| Formula | Case | Method | Result |
|---|---|---|---|
| first transition state in the aqueous cleavage of the Si-Si bond of Si(OH)2-Si on an edge of a ten-atom cage cut from silicon and capped with H, as on a (100) face (a cluster model of silicon) by F⁻ with NH4⁺ | 3 further explicit waters, etchant at 1 mol/L, its parts already together, associative path; at this point: Si-F forms | B3LYP-D4/C-PCM | Si-Si bond distance (bond to the leaving group) 2.397 Å; imag. freq. (abs. value) 142 cm^-1; forming Si–F bond distance 2.174 Å; ∠(incoming group···central atom–leaving group) 173 ° |
| third transition state in the aqueous cleavage of the Si-Si bond of Si(OH)3-SiH2PH2 (a cluster model of phosphorus-doped silicon) by OH⁻ | 3 further explicit waters, etchant at 1 mol/L, associative path; at this point: H transfer | B3LYP-D4/C-PCM | Si-Si bond distance (bond to the leaving group) 4.049 Å; imag. freq. (abs. value) 1012 cm^-1 |